Computed values

CH3OH(ads) on Ir(111) precovered with cyclopentadienyl (Cp) groups at 1.9 per nm² (1.61 nm² of surface per periodic cell) was studied in rev-vdW-DF2 (remark: the layer has a lower arrangement that the search missed), where its longest C-H bond length in the adsorbate equals 1.11 Å, its intramolecular C–O bond length of the adsorbed species equals 1.43 Å and its intramolecular O–H bond length of the adsorbed species equals 0.99 Å.